Formula  Space group  Case  Theory  Result
RuAl  No. 187  -  PBEsol  mean density of states in a window of roughly ±0.2 eV centred on E_F 0.554 states/eV per atom; mean Fermi velocity ⟨v_F⟩ 6.026 10⁵ m/s
Sb2SeTe2  -  two-dimensional (2D) nanosheet, isotropic in-plane strain of -1%  PBE  avg. NN distance r_NN 2.966 angstrom; vertical height h between the lowest and highest atoms 7.355 angstrom; shortest Se–X distance (X in the first shell) 2.830 angstrom; longest Se–neighbour distance in the first coordination sphere 2.830 angstrom
VCoSi  No. 189  same cell size and shape as TiCoSi  PBEsol  avg. NN distance r_NN 2.376 angstrom; average of the 15 shortest interatomic distances from the V site 2.796 angstrom
HfGe2SiO8  No. 65  -  PBEsol  reciprocal of the direction-averaged inverse hole effective mass 1.685 m_0